- GeF₄ in I4̄3m, #217: rVV10 (remark: without LO-TO splitting) ω_max(Γ) 701 1/cm